ZrS2IBr (P-1, No. 2) / r²SCAN+D3(BJ) / mean atomic volume: 29 Å3/atom
rubidium cyanamide (C2/m, No. 12), neutral interstitial rubidium (Rb(i)), supercell of 35 atoms / r²SCAN / maximum displacement of a host atom from its unrelaxed position: 1.681 angstrom
Ca2ZnNSb (P21/m) / r²SCAN / mean atomic volume: 22 Å3/atom
InNi2La (R-3m, No. 166), (11-20) facet, 11.1-Å-thick slab / SCAN+rVV10 (remark: doubtful: it includes the strain energy of another functional's geometry) / specific surface energy: 1.4 J/m2
ZrRuPdGa (I-4m2) / PET-OMat-S (machine-learned potential) / arithmetic mean of the Voigt and Reuss shear moduli: 55.52 GPa / Hill-averaged Young's modulus: 150.0 GPa / elastic constant C11: 207.4 GPa / elastic constant C12: 143.8 GPa / elastic constant C13: 147.9 GPa / elastic constant C33: 212.7 GPa
Ga2MgSe2Te2 (C2, No. 5) / GGA-PBEsol / mean atomic volume: 28 Å3/atom
PdTa3 (Cmmm, No. 65), (100) facet, 10.3-Å-thick slab / GGA-PBEsol / workfunction: 4.1 eV
MnIn2AlZn2S8 (C2/m, No. 12) / r²SCAN / heat of formation: -0.9 eV atom⁻¹